At the SevenNet-0 (machine-learned potential) level, CePtSi (P6_3/mmc) (in the CeNiSi lattice) shows a compression modulus of 172 GPa.
At the r²SCAN level, TaNbIr10 (C2/m) shows a compression modulus of 347 GPa.
According to MACE-MPA-0 (machine-learned potential), BaMgAg2Al (I-4m2) has a compression modulus of 35 GPa.
According to MACE-MPA-0 (machine-learned potential), BaFePtP2 (F222) has a compression modulus of 69 GPa.
At the PET-OMat-S (machine-learned potential) level, CsCrS2 (Immm) (remark: doubtful: it relaxed to a cell whose proportions differ from the given one's by over 8%) shows a compression modulus of 18 GPa.
According to LDA, B2 MgLa (Pm-3m) has a compression modulus of 40 GPa.
According to r2SCAN+D3(BJ), VW3S7Te (P3m1) has a compression modulus of 57 GPa.
At the SevenNet-l3i5 (machine-learned potential) level, Ga4GeO4 (Cmc2_1) shows a compression modulus of 64 GPa.